DFT results

[r²SCAN] Li2ScTiB6 (space group P3m1, no. 156): magnetic moment = 0.00 Bohr magnetons per atom
[GGA-PBEsol] Sr4Ga10Sn13 (space group I-43m, no. 217): ρ_calc = 5.78 g/cm3, formation energy with respect to competing phases = 90 meV/atom, density of states at the Fermi level = 0.47 per eV per atom
[r²SCAN] LaTaSi2N4S (space group P-6c2): formation energy = -1.39 eV per atom
[r²SCAN] Ag2PtO3 (space group Cm), (010) surface: γ_surf = 1.30 J/m^2
[r²SCAN] YGeAsO6 (space group P312, no. 149): Debye-averaged speed of sound = 4.52 km/s, longitudinal sound velocity along the fastest direction = 8.41 km/s, lowest elastic wave velocity along any direction = 3.35 km/s, Z_ac (polycrystalline) = 40.8 MRayl, κ_min (Cahill, 300 K) = 1.35 W/m-K
[r2SCAN+U] CuPd4O5 (space group P4_2/m, no. 84): ρ_calc = 7.78 g/cm3, density of states at the Fermi level = 0.121 per eV per atom
[self-consistent phonons (a learned potential corrected by r2SCAN, on DFT's structure as the potential relaxed it when warm)] Cs2RbH3 (space group P-3m1, no. 164), temperature: 300: temperature above which the structure is dynamically stable by SCPH with a machine-learning potential corrected to r2SCAN = 0.0 K, σ^A (300 K, SCPH, r2SCAN-corrected MLIP, no zero-point motion) = 0.37
[PBEsol, with HSE06's band energies] 6H-carborundum: percentage of hole resistivity due to acoustic phonon scattering (rounded to the nearest 5%) = 30 %, hole transport relaxation time τ_h = 92 fs, mobility of holes in the c direction for tetragonal, trigonal or hexagonal symmetry = 110 cm² V⁻¹ s⁻¹, hole mobility μ_h along the most favorable axis, calculated with full matrix elements = 140 cm² V⁻¹ s⁻¹, p-type Seebeck coefficient magnitude predicted by that model for 10¹⁸ carriers/cm³ = 550 μV K⁻¹, hole DOS effective mass from the HSE06 band structure = 2.02 m_e
[r²SCAN] NaSrI2Br (space group Pnma, no. 62), (100) surface plane: γ_surf = 0.22 J/m^2
[r2SCAN+rVV10] BiAl2S4 (space group P4/nnc, no. 126): ρ_calc = 3.87 g/cm3, formation energy with respect to competing phases = -19 meV/atom, atomisation energy per atom = 4.22 eV per atom
[r2SCAN+rVV10] Sr9Y2O12 (space group P-3m1, no. 164): ρ_calc = 5.16 g/cm3, formation energy with respect to competing phases = 14 meV/atom, atomisation energy per atom = 5.85 eV per atom
[r2SCAN+rVV10] AgCuSiTe3 (space group Cc): calculated energy gap = 0.47 eV
[r2SCAN+rVV10] Sc3Ge2SbTe8 (space group Cm, no. 8): ρ_calc = 5.67 g/cm3, formation energy with respect to competing phases = 72 meV/atom, atomisation energy per atom = 3.84 eV per atom
[r²SCAN] Zn5CrSn5N12 (space group Pc), (031) surface, no spin (remark: may be polar): γ_surf = 1.37 J/m^2
[BSE on r2SCAN] ordered Rb0.75Li0.25Br (space group Pmmn, no. 59): Li K-edge XLD = 17.00 Mb, Bethe-Salpeter exciton binding energy E_b of the first Li 1s absorption peak = 0.7 eV
[r2SCAN+U] Ag2Mg2Fe(AsO4)3 (space group C2/c, no. 15): ρ_calc = 5.16 g/cm3, formation energy with respect to competing phases = -15 meV/atom